Simulation summary

Compound; Space group; Functional; Result
LaBiO2I2; #99; r2SCAN+D3(BJ); median energy of optical transitions 5.735 eV
CuAgHgSiSe2Te2; #39; PBEsol; median energy of optical transitions 2.900 eV
Cd2Nb2O7; C2/m; HSE06+BSE; median energy of optical transitions 7.572 eV
AgLiCdSiSeS3; #1; r²SCAN; "median energy of optical transitions 6.375 eV; AgLiCdSiS4–AgLiCdSiSe4 mixing energy (I-4 endmembers as reference) 2.540 meV per atom"
Lu4Te3S4; #12; B1WC; median energy of optical transitions 5.466 eV
PbHfO3; #167; HSE06+BSE; median energy of optical transitions 6.186 eV
BeAg2SiTe4; #82; HSE06+BSE; median energy of optical transitions 4.058 eV
beta-ZrMo2O8; -; PBEsol; median energy of optical transitions 6.294 eV
SnSO; #198; HSE06; median energy of optical transitions 5.354 eV
BeHg3S4; #215; optB86b-vdW; median energy of optical transitions 3.607 eV
AgScO2; #12; r2SCAN+rVV10; median energy of optical transitions 5.932 eV
Ba2Sr2SnS5; #8; HSE06; median energy of optical transitions 5.557 eV
Bi2OS2; #129; EV93; median energy of optical transitions 3.399 eV
Hg2Mg2BeSe3Te2; #8; r²SCAN; "median energy of optical transitions 4.853 eV; Hg2Be3Se3Te2–Hg2Mg3Se3Te2 mixing energy (Cm endmembers as reference) 26.38 meV per atom"
InAl4Sb5; #44; GW (G0W0 from r2SCAN); median energy of optical transitions 4.165 eV
WMoS2Te2; Pm; rev-vdW-DF2; "median energy of optical transitions 3.340 eV; hole effective mass (harmonic mean over directions) 0.909 mₑ; Voigt–Reuss–Hill shear modulus 34.37 GPa; Hill-averaged Young's modulus 84.36 GPa; Hill-averaged Poisson ratio 0.227"
CsHg2TlTe3Se; #1; HSE06; median energy of optical transitions 4.321 eV
Mg3Cd2BeS3Te3; #8; HSE06; median energy of optical transitions 6.348 eV
Yb2O2S; #164; PBEsol; median energy of optical transitions 7.509 eV
B8C4SeS3; #5; DD-r2SCANH; median energy of optical transitions 8.298 eV
Zr2TiPtS8; P2/m; PBEsol0; median energy of optical transitions 4.926 eV
CuGaTeS; #9; r²SCAN; "median energy of optical transitions 4.227 eV; CuGaTe2–CuGaS2 mixing energy (I-42d endmembers as reference) 39.99 meV per atom"
Hg2Zn8S2Te7Se; #5; HSE06; median energy of optical transitions 5.260 eV
BaAl2O4; #11; r²SCAN; median energy of optical transitions 12.00 eV